DFT results

compound & system & method & remark & Hf 4f7/2 core-electron binding energy (CEBE) from the adsorbate-free substrate's vacuum level on a scale anchored to one measured line [eV] \\
\hline
hydroxylated monoclinic HfO2(-111), with 2.3 terminal OH and 2.3 bridging OH per nm² & surface Hf atom (bonded to 7 O, and to O of the adsorbate; 1.8 Å below the adsorbate-free surface's top heavy atom) beside adsorbed atomic O, coverage 0.76 per nm² & PBEsol ΔSCF on r2SCAN+rVV10 geometries & its lab check passed, but had no case like this; its calibration, in a metal, may not carry over; less sure for a transition metal in a compound & 21.09 \\